At the HSE06 level, Ca2Cu2SbAs (Imma) shows an energy of mixing from CaCuAs and CaCuSb in the P4/nmm structure of 14.72 meV/atom.